Calculated properties

crystal & symmetry & case & experiment & method & remark & result \\
\hline
Nb$_2$Si$_3$Y$_3$ & P6$_3$/mcm, #193 & point defect He$_{i}$ & - & DFT-r2SCAN & - & binding energy of a single interstitial He atom -1.34 eV; ΔV on adding one He atom 5.3 Å³; He-induced change in net cell magnetic moment (one atom added) -0.54 μB \\
(1 1 0)-oriented PbSr$_3$ surface & Pm$\bar{3}$m, #221 & another cut & - & DFT-PBE & - & surface formation energy 0.59 J/m² \\
GaAs (dopant: Zn, doping density: 10^18.82/cm³, growth: 800 °C at anion share 0.05) & - & - & - & VASP (PBEsol with hybrid band edges) & - & log₁₀(p/cm⁻³) 18.82; log10 of the compensating charge density in e/cm³ 15.12; log10 concentration at the solubility limit (at./cm³) 19.26; supersaturation Δμ -0.188 eV \\
3C-SiC grown at T = 1600 °C with anion share 1 and doped with Al to a concentration of 10^18.05 cm^-3 & - & - & - & VASP (PBEsol with hybrid band edges) & - & log₁₀(p/cm⁻³) 17.96; log10 of the compensating charge density in e/cm³ 14.35; log10 concentration at the solubility limit (at./cm³) 19.39; supersaturation Δμ -0.764 eV \\
HfSSi & P4/nmm, #129 & - & - & DFT-r2SCAN & - & net spin moment 0.00 μ_B/atom \\
CsIr$_2$Sn$_2$ & I4/mmm, #139 & - & - & DFT-r2SCAN & - & net spin moment 0.00 μ_B/atom \\
double perovskite barium lutetium tantalate & - & - & - & DFT-r2SCAN & - & cell volume per atom 14.7 Å³/atom \\
tetragonal bismuthyl chloride & - & - & - & r²SCAN+D4 & - & minimum energy spacing between the highest and second-highest valence bands near the band edge 0.00 eV; m$_h$* along the lightest direction 0.80 m_e; highest hole effective mass in any crystal direction 6.24 m_e; energy separation between the highest and second-highest valence bands at the VBM k-point 0.31 eV \\
NbRhSb & Pnma & - & - & DFT-r2SCAN & - & highest magnetic moment on any atom 0.46 μB; net magnetization 0.00 T; absolute spin polarisation at the Fermi level 0.0 %; magnetic energy difference ΔE = E$_{other}$ − E$_{FM}$ (lowest-energy other order) -11 meV per magnetic atom \\
Pd2Pt7Te8 & R3m & - & - & r²SCAN+rVV10 & - & theoretical density 11.34 g/cm3; E$_{coh}$ 4.57 eV per atom; density of states at the Fermi energy 0.466 per eV per atom \\
MgPtTm & P$\bar{6}$2m, #189 & point defect H$_{i}$ & - & DFT-r2SCAN & 4f moments left out & binding energy of a single interstitial H atom 0.27 eV; ΔV on adding one H atom 2.9 Å³; H-induced change in net cell magnetic moment (one atom added) 0.00 μB \\
O$_5$Ra$_3$SeY$_2$ & P4/mmm, #123 & - & - & DFT-HSE06 & - & theoretical bandgap energy 3.53 eV \\
CaPd$_5$ & Cmmm, #65 & - & - & DFT-r2SCAN & - & theoretical density 9.71 g/cm3; E$_{compound}$ − E$_{competing}$ phases 47 meV/atom; E$_{coh}$ 4.10 eV per atom; density of states at the Fermi energy 0.94 per eV per atom \\
Pt/Re/Ru(0001) surface strained by −1% and held at 170 °C & - & - & - & RPBE harmonic vibrations & - & M–CO stretching frequency of atop CO 451 cm-1; ν_C–O (on-top CO) 2067 cm-1 \\
La2ScMgSb2 & P-4m2 & (001) surface & - & r²SCAN+rVV10 & - & work function 2.69 eV \\
RePt3B & P-3m1 & - & - & DFT-r2SCAN & the magnetic order is undecided & absolute spin polarisation at the Fermi level 0.0 % \\
L10 CuAu & P4/mmm & (110) surface & - & DFT-r2SCAN & - & work function 4.88 eV \\
2H-BaNiO3 & P63/mmc & - & - & r²SCAN+U & - & theoretical density 6.13 g/cm3; E$_{compound}$ − E$_{competing}$ phases -70 meV/atom \\
Zn2ThGe4O12 & R-3 & - & - & DFT-r2SCAN & - & theoretical bandgap energy 4.03 eV \\
silicon(IV) sulfide (SiS$_2$) & Pmna, #53 & - & - & DFT-r2SCAN & - & theoretical bandgap energy 3.17 eV \\
Cl$_{12}$F$_{12}$K$_5$LiSc$_6$ & P2$_1$, #4 & - & - & DFT-r2SCAN & - & net spin moment 0.00 μ_B/atom \\
CsGdO$_2$ & P6$_3$/mmc, #194 & - & - & DFT-r2SCAN & - & cell volume per atom 19.1 Å³/atom \\
AuCu3-type lanthanum tristannide & - & - & - & DFT-PBE & - & net spin moment 0.00 μ_B/atom \\
HfO2: polar orthorhombic HfO2 with 1 F, 1 Si and 1 H added, and 1 Hf removed, in charge state +2, structure e9a0df & - & - & - & DFT-r2SCAN & - & total energy change from the initial state -0.88 eV \\
AcLiRh$_4$ & P$\bar{6}$m2, #187 & - & - & DFT-r2SCAN & - & theoretical density 10.23 g/cm3; E$_{coh}$ 4.84 eV per atom; density of states at the Fermi energy 0.924 per eV per atom \\
IrOsP$_2$Sm & P4/nmm, #129 & - & - & DFT-r2SCAN & - & theoretical density 12.07 g/cm3; density of states at the Fermi energy 0.355 per eV per atom \\
Au$_4$CuMgZn$_4$ & R$\bar{3}$m, #166 & - & - & DFT-r2SCAN & - & cell volume per atom 15.4 Å³/atom \\
(Mg, Ag)-codoped CuAlO$_2$ (10^20.7 and 10^17.4 cm⁻³, respectively) grown at 1100 °C and a hydrogen partial pressure of 10^−0.5 bar with anion share 1 and copper share 1 & - & - & - & our DFT code (r²SCAN) & hydrogen from H2 or its compound with the anion, whichever gives it the lower chemical potential; a lower limit & log10 concentration at the solubility limit (at./cm³) 21.50 \\
Cs2ZrO3 & Cmcm & - & density = 5.2 g/cm³ (orthorhombic, theoretical (X-ray) density) & DFT-r2SCAN & - & theoretical density 5.15 g/cm3; E$_{compound}$ − E$_{competing}$ phases -70 meV/atom; E$_{coh}$ 5.26 eV per atom \\
Ba$_2$InO$_5$Sc & Pmc2$_1$, #26 & - & - & DFT-r2SCAN & - & net spin moment 0.00 μ_B/atom \\
CaPd3 & Pm-3m & - & - & BEEF-vdW & - & formation energy per atom -0.55 eV per atom \\
AsBe$_2$GaTe$_2$ & Imm2, #44 & - & - & r²SCAN+rVV10 & - & theoretical min. direct gap 2.35 eV \\